First-principles data

Crystal  Symmetry  Theory  Remark  Calculated band gap [eV]
MnSbS3  C2/m  DFT-HSE06  -  0.82
AsBa16O15  Im-3m, No. 229  r2SCAN0  -  2.01
HgSnTe4Tl2  I-42m, No. 121  DFT-HSE06  -  0.46
ZnAlON  Pmc21  r2SCANh  -  3.30
double perovskite Ba2HoO6Sb  -  DFT-HSE06  4f levels left out  5.72
BeGe2Sb4Zn  I-42m, No. 121  DFT-HSE06  -  0.00
Cu(C5H3O2N2)(N3)  C2/c, No. 15  DFT-HSE06  -  2.96
BiInS2  R-3m, No. 166  DFT-HSE06  -  0.00